triclinic Cu$_2$InAlSSe$_3$ in P1, #1, neutral $\mathrm{Cu_{Al}}$, periodic cell with 40 atoms
functional: hybrid DFT (HSE06)
remark: doubtful: a hybrid seldom loses a moment, so this one has probably kept a false state from its start
calculated widest band gap in the vicinity of the Fermi level: 1.298 eV
calculated energy separation between the highest filled and lowest empty states: 0.000 eV
net magnetic moment of the simulation cell (spin only): 0.000 μ_B
maximum local spin moment: 0.020 μ_B

tetragonal MnGa$_2$O$_4$ in I-4, #82, neutral $\mathrm{Va_{Ga}}$ (site 1 of 2), periodic cell with 35 atoms
functional: r2SCAN+rVV10
calculated widest band gap in the vicinity of the Fermi level: 0.683 eV
calculated energy separation between the highest filled and lowest empty states: 0.000 eV